With DFT (PBEsol), we obtain for SrIn2O4 (strontium indate) [Ama2] a mean electron mass of 0.30 electron masses.

With HSE06 hybrid DFT, we obtain for Mg2Zn3S2Se3 [Imm2] (+2% biaxial strain in the (010) plane, other dimensions held) a mean electron mass of 0.18 electron masses.

Calculations on NaBaAgGeS4 [I-4] (on the lattice of NaBaAgSnS4) with HSE06 hybrid DFT yield a mean electron mass of 0.29 electron masses.

Calculations on PbHg2S3 (lead mercury sulfide) [P3m1] (on the lattice of PbCd2S3) with r2SCAN meta-GGA yield a mean electron mass of 0.16 electron masses.

With r2SCAN meta-GGA, we obtain for scheelite-type lutetium orthovanadate (+0.75% shear strain between [001] and [100]) a mean electron mass of 2.25 electron masses.

With TASK, we obtain for Ag2HgSiS2Te2 [C2] a mean electron mass of 0.20 electron masses.

With DFT (PBEsol), we obtain for Zn2TeSO8 [P-4m2] a mean electron mass of 0.48 electron masses.

Calculations on Ta4Os2NiPdSn4 [I-4] (+3% biaxial strain in the (001) plane, other dimensions held) with r2SCAN+rVV10 yield a mean electron mass of 0.80 electron masses.